Computed values

Crystal; Space group; Case; Functional; Remark; Result
GaCrSe₃; No. 11; sheet, thickness 1 layer; DFT-HSE06; -; largest local magnetic moment (spin contribution) 3.143 μB
MnGeSe₄; No. 10; sheet, N = 2 layers; r2SCAN+rVV10; -; total magnetic moment per atom 0.46 μB/atom
Cu₃K₂CsSb₂; No. 166; neutral Cu vacancy defect (Vac_Cu), 32-atom simulation cell; DFT-PBEsol; -; "computed largest energy gap near the Fermi level 0.418 eV; computed ε(lowest unoccupied) − ε(highest occupied) 0.000 eV"
Au₂NaCs₃As₂; No. 6; -; SevenNet-l3i5 (machine-learned potential); -; volume per atom 37.7 A^3/atom
Sc₂CS; No. 194; -; DFT-PBEsol; -; ΔHf -1.41 eV/atom
GaRuMg₂; No. 194; substitutional Co impurity at the Ru site (Co_Ru), 1 of 8 replaced; DFT-HSE06; -; mean density of states in a window of roughly ±0.4 eV centred on EF 0.441 states/eV per atom
Sn₄Pb₄Se₂TeS₅; No. 71; -; DFT-r2SCAN; doubtful: the cell and its end members may not have kept one structure; alloy formation enthalpy from the Cmmm parent compounds Pb₂Sn₂SeTe₃ and Pb₂Sn₂SeS₃ 21.21 meV/atom
La₄AsTe₇; No. 115; neutral interstitial As (Asᵢ), 24-atom simulation cell; DFT-HSE06; doubtful: the cell's symmetry or starting geometry may have kept it from a lower structure; mean density of states in a window of roughly ±0.4 eV centred on EF 0.280 states/eV per atom
Ag₄B₄TeSSe₆; No. 1; -; evGW0@PBEsol; -; computed band gap 2.20 eV
ReMoS₄; No. 6; -; r2SCAN+D3(BJ)-ATM; doubtful: the gap is so narrow that the bands may be inverted; directional harmonic mean hole mass ⟨1/mh*⟩⁻¹ 0.928 m₀
Al₂GaN₃; No. 119; (100) facet, 9.4 Å thick film; DFT (LDA); -; ionization potential (IP) 5.94 eV
Bi₂Sr₃Ba₃SbCl₃; No. 8; -; DFT-r2SCAN; -; "volumetric mass density 4.777 g/cm3; avg. NN distance rNN 3.298 Å; unit cell dimension a 8.539 Å; cell length b 14.81 Å; c lattice constant 7.795 Å; β angle of the conventional unit cell 111.4 degrees"
VMo₃Se₇Te; No. 156; substitutional Sb impurity at the Se site (Sb_Se) (site 7 of 7), 14.3% Sb-doped; PBEsol+DMFT; -; "maximum long-time d-shell magnetic moment in the paramagnetic phase 0.682 μB; largest instantaneous d-shell magnetic moment 1.919 μB"
TiSi2-type Al₂Ru; -; substitutional Pb impurity at the Al site (Pb_Al), 1 of 32 replaced; DFT-HSE06; -; ΔE_sub 3.74 eV
SbSe2; C2/m; -; HSE12; -; computed band gap 1.51 eV
FrCrSe2; R-3m; -; OFR2; -; "directional harmonic mean hole mass ⟨1/mh*⟩⁻¹ 1.181 m₀; largest local magnetic moment (spin contribution) 3.125 μB"
Ba2SH2; P-3m1; -; DFT-PBEsol; -; elastic Debye temperature θD 249.5 K
HfScP₂; No. 166; (101̄0) facet, 10.6 Å thick film; DFT-r2SCAN; -; work function 4.11 eV
In7GaTe2Se6; P3m1; neutral In vacancy (site 6 of 7), 48-atom cell; PBEsol+D3(BJ); -; computed ε(lowest unoccupied) − ε(highest occupied) 0.000 eV
Zn₂SrCs₂Se₄; No. 12; -; DFT-PBEsol; -; computed minimum direct band gap 1.810 eV
Pb3Hf2SnO9; P3m1; N substituting for O (site 2 of 3), 1 in 18; DD-r2SCANH; doubtful; computed largest energy gap near the Fermi level 1.604 eV
ScTbGe; -; (001) film, ≈8-Å-thick layer; DFT-PBEsol; -; "near-EF spin polarization -66.64 %; largest local magnetic moment (spin contribution) 5.749 μB"
Cu2GaAl3; P-4m2; Au substituting for Cu, 1 in 8; DFT-r2SCAN; -; mean density of states in a window of roughly ±0.4 eV centred on EF 0.267 states/eV per atom
Al₅Ga₃PAs₇; No. 6; neutral interstitial Ga (Gaᵢ), 32-atom supercell, elemental reference states; PET-MAD-S 1.6 (machine-learned potential); -; E_f 2.56 eV